Simulation summary

With r2SCAN, we obtain for N-vacancy defect near the interface between Al2SiO5 and GaN(0001) (depth 0.8 Å in GaN, interface 2 = N-polar (000-1) GaN meeting Al2SiO5, 3 Ga + 1 Si nearest neighbours) (remark: one site in one model; includes a wider rearrangement of the stack; the same calculation in HSE06 missed its lab check) a (+3/+1) charge transition level above the VBM of GaN of 0.18 eV.

Calculations on an O atom (bonded to 1 Ga and 3 Zn; 3.01 Å from the defect) at an O vacancy holding one H (charge +1; as H on metal; the missing O was bonded to 1 Ga and 3 Zn; nearest metals Ga at 1.8 Å, Zn at 2.0 Å, Zn at 2.5 Å, Zn at 2.7 Å and Ga at 3.2 Å) in amorphous ternary oxide containing gallium and zinc in a mole ratio of 1 to 5 with r2SCAN (remark: such values missed their lab check; a learned potential made the glass) yield a C_Q(¹⁷O) of 3.83 MHz and a quadrupolar asymmetry parameter η_Q of 0.22.

Calculations on an O atom (of a hydroxyl; neighbours Ga at 1.94 Å (which has 5 O), In at 2.31 Å (4 O), In at 2.52 Å (6 O); H at 0.992 Å; 0.99 Å from the defect) at interstitial H (charge -1; as a hydroxyl; nearest metals Ga at 2.5 Å, In at 2.7 Å, In at 2.9 Å, In at 2.9 Å and In at 2.9 Å) in amorphous In-Ga-Zn oxide (In:Ga:Zn = 10:1:1) with LAK ΔSCF on r²SCAN geometries (remark: a learned potential made the glass; metals trap two of the electrons, and in HSE06 such forms are almost never as stable as charge +1; without the cell's charged background, about 0.2 eV higher per unit of positive charge) yield an O 1s core-level binding energy shift relative to the O average in the defect-free film of 0.75 eV.

With HSE06, we obtain for Sc on Hf's site next to interstitial Li in monoclinic HfO2 (space group P21/c) (in its lowest form at each charge) (remark: the supercell may bias an open shell's anisotropy; not checked against measurements) a change in charged-state formation energy at E_F = VBM, q = +1, hydrostatic ΔV/V = -1.5% of 28 meV, a change in charged-state formation energy at E_F = VBM, q = +1, hydrostatic ΔV/V = +1.5% of -48 meV, a ΔE_form (-2% biaxial strain, (001) plane, q = +1, E_F at VBM) of 35 meV, a ΔE_form (+2% biaxial strain, (001) plane, q = +1, E_F at VBM) of -75 meV, a formation energy change ΔE_form at the VBM for defect charge +1 (uniaxial stress ∥ [100], -1% strain) of 9 meV and a formation energy change ΔE_form at the VBM for defect charge +1 (uniaxial stress ∥ [100], +1% strain) of -13 meV.

With rev-vdW-DF2//r²SCAN+rVV10, we obtain for the etch step (*O)2SiF(OH) + HF(g) + NH3(g) → (*O)2SiF2 + H2O(g) + NH3(g) (HF replacing OH, with NH3 as the proton's relay) on amorphous SiO2 surface with 4.1 OH nm⁻² (initial bond lengths at one Si site: Si–F 1.59 Å, Si–O 1.59, 1.61, 1.63 Å, cell area 1.45 nm²) (remark: r2SCAN+rVV10 missed its lab check on barriers; a higher saddle may lie on the way; a lower path may exist; one patch of a glass that a learned potential made; one site of one small amorphous model; the products lie above the transition state; the reference surface relaxed to a lower form; the saddle covers only a later part of the step; the surface is metastable, as it has a lower form) an intrinsic activation energy (relative to the adsorbed reactant) of 0.65 eV, a relative energy of the transition state, with the separated reactants as zero of -0.93 eV and an overall activation energy with desorption included, taken as the largest climb from any state to a later one of 1.38 eV.

Calculations on a Re-on-Al substitution (Re_Al) in alpha-alumina (charge -1, spin 1/2, about C1 symmetry, nucleus: Al with 6 O at 1.85 to 2.00 Å, 3.55 Å from the atom with the most spin) with PBEsol on HSE06 geometries yield a quadrupole coupling constant C_Q(²⁷Al) of -5.13 MHz and a net spin within the atom's Voronoi cell of 0.005 electrons.

Calculations on the reaction Pd* + 2 Cl* + 2 CH3OH(g) → Pd vacancy + Pd(OCH3)2(g) + 2 HCl(g) at a top Pd atom (originally bonded to 4 Cl) on (110) facet of α-PdCl2 (A = 1.55 nm² per surface cell) with HSE06-D3(BJ)//r²SCAN+rVV10 (remark: r2SCAN+rVV10 missed its lab check on which materials etch) yield an energy change of the overall reaction per etched atom of 7.00 eV.

With G₀W₀@r²SCAN + r²SCAN relaxation energies, we obtain for a Ti-on-Zn substitution (Ti_Zn) in ordered Mg0.125Zn0.875Se (space group F-43m, no. 216) (chemically ordered alloy, 4b site, 4 Se neighbors, mean bond length 2.47 Å) (remark: less sure for a partly filled d or f shell; the host's gap may be too narrow; not converged with the cell's size; not checked against measurements) a (2+/+) double donor level above the valence band of 0.99 eV.

With r²SCAN+rVV10, we obtain for the etch step (*N)SiF3 + PF3(g) → *N(PF2) + SiF4(g) (PF3 breaking the last Si-N back bond; once the site has reacted with 2 HF) on (0001) face of beta-Si3N4 carrying 6.0 NH2 and 6.0 NH groups per square nanometer (1.50 nm² slab model) a theoretical HOMO–LUMO gap of the thin slab before the step, including surface states of 3.97 eV and a theoretical thin-slab E_gap incl. surface states after reaction and desorption of any volatile product of 3.93 eV.

Calculations on an Ag-on-Zr substitution (Ag_Zr) in monoclinic zirconia (spin-1/2 center with charge -2 and roughly C1 symmetry) with PBEsol on HSE06 geometries yield a total silver spin population of 0.44 electrons, a total oxygen spin population of 0.53 electrons and a total zirconium spin population of 0.03 electrons.

With HSE06 on r²SCAN geometries, we obtain for an O atom (bonded to 2 Ga and 1 Zn at 1.83 to 2.13 Å) in amorphous ternary oxide containing gallium and zinc in a mole ratio of 2 to 1 (quenched structure 3, no defects) (remark: such values missed their lab check; a learned potential made the glass; the sign means little, as η is near 1) a C_Q(¹⁷O) of -4.99 MHz.

With r2SCAN, we obtain for CdS (space group F-43m) (in tension along [111], other stresses relaxed) a lateral strain ε_lat parallel to [1-10] at 15% axial extension of -3.5 %, a lateral strain ε_lat parallel to [1-10] at 16.7% axial extension of -3.5 %, a lateral strain ε_lat parallel to [1-10] at 17.5% axial extension of -3.4 %, a lateral strain ε_lat parallel to [1-10] at 18.1% axial extension of -3.3 %, a lateral strain ε_lat parallel to [1-10] at 18.8% axial extension of -3.1 % and a lateral strain ε_lat parallel to [1-10] at 20% axial extension of -2.6 %.

With HISS, we obtain for In on Hf's site near the interface of amorphous HfO2 on amorphous InGa3Zn2O8 (5.7 Å into the amorphous HfO2 from interface 1, at a site bonded to 7 O) (remark: one site in one model; involves a charge at which the stack's own anions bond to each other; the same calculation in HSE06 missed its lab check) an effective electron correlation energy, U_eff, of the defect in charge state 0 of -1.18 eV.

Calculations on interstitial O near the interface of amorphous Al2O3 on amorphous In3GaZn2O8 (2.2 Å into the amorphous Al2O3 from interface 1, bonded to 1 Al + 1 In + 1 O at charge +2, bonded to 2 Al + 1 In at charge -2) with TASK (remark: one site in one model; not converged with the cell's size; the same calculation in HSE06 missed its lab check) yield a thermodynamic charge-state transition energy (0/-1) measured from the valence band top of amorphous In3GaZn2O8 of 1.06 eV.

With r2SCAN, we obtain for an O atom (bonded to 1 In, 1 Ga and 2 Zn; to 1 Ga and 2 Zn without the defect; 3.30 Å from the defect) at interstitial H (charge -1; as a hydroxyl; nearest metals Ga at 2.4 Å, Ga at 2.5 Å, Zn at 2.5 Å, In at 2.7 Å and In at 2.7 Å) in amorphous mixed oxide of indium, gallium and zinc in the atomic proportions 3:2:1 (remark: not checked against measurements; a learned potential made the glass; it may ionize in a larger cell; metals trap two of the electrons, and in HSE06 such forms are almost never as stable as charge +1; without the cell's charged background, about 0.2 eV higher per unit of positive charge; with the core hole its sign may differ) an initial-state O 1s core-level binding energy shift relative to the O average in the defect-free film of -0.75 eV and a ΔE_B(O 1s, initial state) with respect to the same site in the defect-free cell of -0.57 eV.

Calculations on a Ga atom (bonded to 5 O; 3.57 Å from the defect) at interstitial H (charge +1; as a hydroxyl; nearest metals Ga at 2.5 Å, In at 2.6 Å, Ga at 2.6 Å, Ga at 2.7 Å and In at 2.8 Å) in amorphous ternary oxide containing indium and gallium in a mole ratio of 1 to 5 with LAK on r²SCAN geometries (remark: such values missed their lab check; a learned potential made the glass) yield a quadrupole interaction constant C_Q of the ⁷¹Ga nucleus of 14.4 MHz.

With ωB97M-V//ωB97X-D3(BJ), we obtain for the formation of Nb(CH3)3Cl and CH3Cl from Nb(CH3)3Cl2 and CH3 via gas-phase abstraction (remark: this method missed its lab check on activation energies) a H(TS) − H(separated reactants) at 298 K on the doublet (S = 1/2) surface of 65.5 kJ/mol.

With HSE06, we obtain for Zn on Ga's site next to Zn on Ga's site in zinc-blende GaP (space group F-43m) (charge -1, spin 1/2, about C2v symmetry, nucleus: Ga with 4 P at 2.32 to 2.37 Å, 2.32 Å from the atom with the most spin, mean of 2 alike) (remark: probably depends on the cell's size; the isotropic part lacks core polarization) a gallium-69 hyperfine parameter along the principal axis of weakest coupling of -37.6 MHz, a gallium-69 hyperfine parameter along the principal axis of second-strongest coupling of -38.2 MHz and a principal value of A(⁶⁹Ga) with the greatest magnitude of -40.4 MHz.

With harmonic transition-state theory on optB88-vdW//rev-vdW-DF2, we obtain for (CH3)3CNH2(ads) → CH3C(CH2)(CH3)NH2(ads) + H(ads) on Mo(110) at a CH2CHCH2 precoverage of 2.7 nm⁻² (lateral cell area: 1.12 nm²) (remark: the same calculation in rev-vdW-DF2 missed its lab check on clean surfaces' barriers; may be too fast, as any rise to the separated fragments isn't counted) a base-10 logarithm of the forward reaction rate constant in s⁻¹ at 200 °C of 6.0, a base-10 logarithm of the forward reaction rate constant in s⁻¹ at 300 °C of 7.1 and a base-10 logarithm of the forward reaction rate constant in s⁻¹ at 400 °C of 7.8.

Calculations on the etch step (*Ge)(*Si)SiCl2 + Cl(g) → (*Ge)SiCl3 + *Si• (Cl• breaking the Si-Si back bond; once the site has reacted with 1 Cl2; Ge in place of one of the site's Si neighbours) on Cl-Si(100) surface (2×1, 1 Cl on each dimer atom) (1.18 nm² slab model) with r²SCAN+rVV10 (remark: not checked against measurements; includes the strain of a crowded layer; other bonds change too; without the halogen atom's spin-orbit coupling) yield a ΔE_rxn from isolated reactants to product of -2.05 eV.

With PBE0-D3(BJ)/SMD//B3LYP-D4, we obtain for the aqueous cleavage of the Si-Ge bond of Si(OH)3-GeH3 (a cluster model of SiGe) by NH2O⁻ (3 further explicit waters, etchant at 1 mol/L, associative path) (remark: this method missed its lab check) a ΔG_RC relative to isolated reactants (T = 25 °C) of -33.9 kJ/mol, a first transition-state free energy referenced to the reactants at infinite separation (silicon–oxygen bond formation, 25 °C) of 13.4 kJ/mol, a G(first intermediate, adduct) − G(separated reactants) at 25 °C of 1.0 kJ/mol, a G_rel(TS2) at 25 °C (Si–Ge bond rupture, isolated reactants = 0) of 4.6 kJ/mol, a relative Gibbs energy ΔG of INT2 (bond cleaved, incoming group bound to the central atom, 25 °C, separated reactants as zero) of -39.4 kJ/mol and a Gibbs free energy of TS3 (H transfer) relative to the separated reactants at 25 °C of -27.3 kJ/mol.

With r2SCAN, we obtain for tungsten carbide (WC) (space group P-6m2, no. 187) (WC-type, [0001] tension under a constant hydrostatic tensile stress of 2 GPa, other stress components relaxed, stress and strain relative to the hydrostatic state) a lateral strain ε_lat parallel to [2-1-10] at 1% axial extension of -0.2 %, a lateral strain ε_lat parallel to [2-1-10] at 2.5% axial extension of -0.4 %, a lateral strain ε_lat parallel to [2-1-10] at 5% axial extension of -0.8 %, a lateral strain ε_lat parallel to [2-1-10] at 7.5% axial extension of -1.1 % and a lateral strain ε_lat parallel to [2-1-10] at 10% axial extension of -1.5 %.

With DD-PBE0 on HSE06 geometries, we obtain for a Fe–Ca defect pair (Fe_Ga–Ca_Ga) in monoclinic gallium oxide (charge -1, spin 5/2, on the Ga site with 6 O at a mean 2.00 Å and the Ga site with 6 O at a mean 2.00 Å, about C1 symmetry, nucleus: O with 2 Ga at 1.82 to 1.92 Å and 1 Fe at 1.98 Å, 1.98 Å from the atom with the most spin) a ¹⁷O hyperfine coupling (A_xx + A_yy + A_zz)/3 of -13.4 MHz, an electron–nuclear dipolar coupling constant T for ¹⁷O (A∥ = A_iso + 2T) of -2.60 MHz and a net spin within the atom's Voronoi cell of 0.117 electrons.

With r2SCAN, we obtain for a free-standing (001) slab, 2.98 nm thick, of titanium disilicide (TiSi2) (space group Fddd, no. 70) (lattice parameters a < b < c, film of 14 atomic layers with ordered nitrogen adsorption on the top side (5.1 atoms nm⁻²), conduction along [1-10] at 300 K, resolved by projection onto atom-centered spheres) (remark: magnetic here, unlike the bulk, perhaps spuriously; functionals differ widely on its moments) a ballistic conductance projected onto the N adsorbate, normalized to the total of 0.7 %, a layer-resolved ballistic conductance fraction (layer 1 from the top, mixed Ti–Si plane) of 8.9 %, a layer-resolved ballistic conductance fraction (layer 2 from the top, mixed Ti–Si plane) of 7.2 %, a layer-resolved ballistic conductance fraction (layer 3 from the top, mixed Ti–Si plane) of 6.5 %, a layer-resolved ballistic conductance fraction (layer 4 from the top, mixed Ti–Si plane) of 6.8 % and a layer-resolved ballistic conductance fraction (layer 5 from the top, mixed Ti–Si plane) of 6.9 %.